DFT results

## cristobalite-like germanium diselenide [I-42d, tetragonal], lithium on the germanium site
r2SCAN+rVV10 results
remark: this charge state isn't settled
nearest-neighbor Li-Se distance (charge state 0): 2.50 Å
Δr(Li) from the lattice site, q = 0: 2.12 Å
nearest-neighbor Li-Se distance (charge state -1): 2.42 Å
Δr(Li) from the lattice site, q = -1: 1.80 Å
nearest-neighbor Li-Se distance (charge state -3): 2.49 Å
Δr(Li) from the lattice site, q = -3: 0.03 Å